First-principles data

## trigonal SnVW2Se8 [#156]
r²SCAN+rVV10 results
density of states N(E) averaged over approximately E_F ± 0.4 eV: 0.425 states/eV per atom
spin polarization P close to the Fermi level: 33.98 %
largest on-site spin moment: 1.454 μB

## orthorhombic In6CuCo5 [#65]
TM results
density of states N(E) averaged over approximately E_F ± 0.4 eV: 0.601 states/eV per atom
spin polarization P close to the Fermi level: -15.72 %
largest on-site spin moment: 0.834 μB

## trigonal Al3B3N4As2 [#156]
r2SCAN results
density of states N(E) averaged over approximately E_F ± 0.4 eV: 0.106 states/eV per atom

## trigonal Al6RhIrW4 [#164]
r2SCAN results
density of states N(E) averaged over approximately E_F ± 0.4 eV: 0.387 states/eV per atom

## tetragonal SnAlFe6C2 [#123], ordered, space group P4/mmm, 67% unlike pairs
PBEsol results
density of states N(E) averaged over approximately E_F ± 0.4 eV: 1.146 states/eV per atom
spin polarization P close to the Fermi level: -12.97 %
largest on-site spin moment: 0.166 μB
configurational energy (Fm-3m ordering taken as zero): -4.384 meV atom⁻¹

## tetragonal PdPtRhCr [#99], +3% (100) biaxial strain
PBEsol results
density of states N(E) averaged over approximately E_F ± 0.4 eV: 1.041 states/eV per atom
largest on-site spin moment: 1.851 μB
strain energy per atom: 35.63 meV atom⁻¹
⟨σ_∥⟩ (tension positive): 12.90 GPa

## trigonal Ni7RuGe4 [#164]
r²SCAN+rVV10 results
density of states N(E) averaged over approximately E_F ± 0.4 eV: 0.558 states/eV per atom

## orthorhombic CuCo3Zr8 [#21]
PBEsol results
density of states N(E) averaged over approximately E_F ± 0.4 eV: 1.212 states/eV per atom

## rhombohedral CoTi3S6 [#146], ordered, space group R3, 45% unlike pairs
r2SCAN results
density of states N(E) averaged over approximately E_F ± 0.4 eV: 0.496 states/eV per atom
spin polarization P close to the Fermi level: 3.45 %
largest on-site spin moment: 1.923 μB
configurational energy (R-3 ordering taken as zero): 5.565 meV atom⁻¹

## trigonal CGe13Si2 [#156], +2% biaxial strain parallel to (0001), zero out-of-plane strain
HSE06 results
density of states N(E) averaged over approximately E_F ± 0.4 eV: 0.043 states/eV per atom

## monoclinic Cu10Ag4PtNi [#6], +3% strain applied along the [001] axis
rev-vdW-DF2 results
density of states N(E) averaged over approximately E_F ± 0.4 eV: 0.401 states/eV per atom

## hexagonal TaMo2TiS8 [#187], uniaxially strained by +1.6% along [1-100], zero transverse strain
rev-vdW-DF2 results
density of states N(E) averaged over approximately E_F ± 0.4 eV: 0.320 states/eV per atom
strain energy per atom: 2.454 meV atom⁻¹
uniaxial stress (tension positive): 2.978 GPa